Formula & Case & Theory & Remark & Oxygen-17 quadrupolar coupling C_Q [MHz] \\
\hline
InGaZnO$_4$ in a low-density amorphous state at 5.53 g/cm³ & O atom (bonded to 1 In, 1 Ga and 1 Zn; to 1 In, 1 Ga and 2 Zn without the defect; 1.64 Å from the defect) at interstitial H (charge +1; as a hydroxyl; nearest metals Ga at 2.5 Å, In at 2.7 Å, In at 2.7 Å, In at 2.8 Å and Zn at 3.1 Å) & HSE06 on r2SCAN geometries & such values missed their lab check; a learned potential made the glass; the sign means little, as η is near 1 & -4.25 \\